First-principles data

| Formula | Symmetry | Method | G [GPa] | Young's modulus of elasticity [GPa] | Poisson's coefficient ν | Density [g/cm3] | Bulk modulus [GPa] | Universal anisotropy index (5G_V/G_R + K_V/K_R − 6) |
|---|---|---|---|---|---|---|---|---|
| cubic MgHg3Se4 | P-43m, No. 215 | r2SCAN+rVV10 | 13.4 | 37.0 | 0.38 | 6.93 | 52.3 | 1.4 |
| tetragonal Rh2HfIn | I4/mmm, No. 139 | r²SCAN | 82.3 | 216 | 0.31 | 12.5 | 191 | 0.53 |
| hexagonal Y3WAl3Ge2 | P-62m, No. 189 | r²SCAN | 64.5 | 157 | 0.22 | 6.13 | 92.4 | 0.37 |
| monoclinic Sr8Pd2Au | C2/m, No. 12 | r²SCAN | 8.9 | 23.4 | 0.31 | 4.02 | 20.3 | 1.9 |
| triclinic silver(II) hexafluoroantimonate | P-1, No. 2 | r2SCAN+rVV10 | 10.5 | 27.6 | 0.31 | 4.69 | 23.4 | 2.1 |
| orthorhombic Sr3Pd2Cu2Ge4 | Immm, No. 71 | r²SCAN | 33.8 | 87.5 | 0.29 | 6.25 | 69.2 | 0.15 |
| trigonal Ag5Ge2O6 | P-31m, No. 162 | r²SCAN | 48.8 | 133 | 0.36 | 8.01 | 157 | 2.4 |
| Ba2Ir4Sn3Sb | P-4m2 | r²SCAN | 35.1 | 95.0 | 0.35 | 10.9 | 108 | 0.17 |
| HfIrPdAl | F-43m | r²SCAN | 33.9 | 96.3 | 0.42 | 13.1 | 200 | 4.0 |
| Li4Ba3Sb4 | Immm | r2SCAN+rVV10 | 26.3 | 63.1 | 0.20 | 4.90 | 34.4 | 0.38 |
| BiO2 | I41/amd | r²SCAN | 18.1 | 51.5 | 0.43 | 7.63 | 115 | 8.3 |
| monoclinic Ba2InSn3 | Cm, No. 8 | r²SCAN | 23.0 | 56.8 | 0.23 | 5.77 | 34.5 | 1.4 |
| hexagonal La3Mg3IrPd2 | P-62m, No. 189 | r²SCAN | 21.2 | 57.6 | 0.36 | 6.98 | 66.8 | 0.52 |
| tetragonal La2PdZn3Ga4 | P-4m2, No. 115 | r²SCAN | 40.5 | 105 | 0.30 | 7.30 | 85.1 | 0.42 |
| cubic NbNi4Ir | F-43m, No. 216 | r²SCAN | 134 | 344 | 0.28 | 12 | 262 | 0.00 |
| monoclinic FeRuSb4 | P2/m, No. 10 | r²SCAN | 76.3 | 179 | 0.18 | 8.44 | 89.6 | 0.61 |
| tetragonal W4Mo3 | I4/mmm, No. 139 | r²SCAN | 147 | 378 | 0.29 | 15.4 | 299 | 0.09 |
| tetragonal MgHf4Co5 | P4/mmm, No. 123 | r²SCAN | 81.5 | 202 | 0.24 | 11 | 130 | 0.06 |
| monoclinic Y4PtAsTe2 | P2/m, No. 10 | r2SCAN+rVV10 | 35.6 | 91.5 | 0.28 | 6.80 | 70.4 | 0.99 |
| orthorhombic In3VO7 | Cmcm, No. 63 | r²SCAN | 68.8 | 182 | 0.32 | 6.40 | 158 | 2.1 |
| cubic HfCoPdZn | F-43m, No. 216 | r²SCAN | 57.9 | 155 | 0.34 | 11.4 | 157 | 0.88 |
| hexagonal Ru5Si3 | P63/mcm, No. 193 | r²SCAN | 114 | 298 | 0.30 | 9.30 | 253 | 0.37 |
| rhombohedral Pt2AgZn | R-3m, No. 166 | r²SCAN | 54.9 | 150 | 0.36 | 15.3 | 179 | 1.0 |
| monoclinic PtRuO4 | P21/c, No. 14 | r²SCAN | 100 | 267 | 0.33 | 9.31 | 255 | 3.8 |
| Ba5Rh2Ag | I4/mcm | r²SCAN | 6.0 | 16.5 | 0.37 | 5.87 | 21.7 | 0.28 |
| NbVB | I4/mmm | r²SCAN | 138 | 349 | 0.26 | 7.11 | 243 | 1.0 |
| rhombohedral Bi2MgHfO6 | R3, No. 146 | r²SCAN | 37.6 | 98.6 | 0.31 | 8.78 | 84.1 | 3.0 |
| TiCu2P2 | P-3m1 | r²SCAN | 68.5 | 177 | 0.29 | 5.52 | 139 | 0.24 |
| orthorhombic Ca4MgAl3 | Pbcm, No. 57 | r²SCAN | 26.8 | 64.9 | 0.21 | 2.02 | 37.3 | 0.20 |
| TiFe6Al6 | Immm | r²SCAN | 95.8 | 233 | 0.21 | 5.19 | 136 | 0.77 |
| triclinic C8H9BrOS | P-1, No. 2 | r2SCAN+rVV10 | 5.5 | 14.3 | 0.30 | 1.92 | 11.6 | 2.5 |
| monoclinic YCoF6 | C2, No. 5 | r2SCAN+U | 17.9 | 47.4 | 0.33 | 3.92 | 42.6 | 17 |